At the DFT (r2SCAN) level, Ge on Si's site next to a vacancy of Si in beta-Si3N4 (P63/m) (in its lowest form at each charge) (remark: the supercell may bias an open shell's anisotropy; not checked against measurements) shows an algebraically smallest eigenvalue of Pij, the elastic dipole tensor, in the -1 charge state with EF at the valence-band edge (positive if the crystal expands) of -5.2 eV, an intermediate principal value of the elastic dipole tensor (positive = expansive) for charge state -1, Fermi level at the VBM of 6.9 eV and a P_max(q = -1, EF = E_VBM), largest eigenvalue of the elastic dipole tensor (positive = expansion) of 10.1 eV.